First-principles data

Calculations on the (C_{Si} + Sc_{Si}) complex in 4H-SiC (4H polytype, charge 0, spin 1/2, on the hexagonal site of Si and the quasi-cubic site of Si, about Cs symmetry, nucleus: C with 4 Si at 1.88 to 1.89 Å, 2.93 Å from the atom with the most spin) with PBEsol on HSE06 geometries yield an isotropic ¹³C hyperfine coupling a of 10.0 MHz, an axial ¹³C hyperfine coupling b (A∥ = a + 2b) of 4.51 MHz and a net spin on the atom (in its Voronoi cell) of 0.042 electrons.

With HSE06, we obtain for the point defect Au_{C} in diamond (C) (charge -1, spin 1, about C3v symmetry, nucleus: C with 4 C at 1.52 to 1.55 Å, 3.94 Å from the atom with the most spin, mean of 6 alike) an isotropic ¹³C hyperfine coupling a of 18.2 MHz, an axial ¹³C hyperfine coupling b (A∥ = a + 2b) of 1.81 MHz, a net spin on the atom (in its Voronoi cell) of 0.030 electrons, a net s spin on the atom (in its PAW sphere) of 0.005 electrons and a net p spin on the atom (in its PAW sphere) of 0.017 electrons.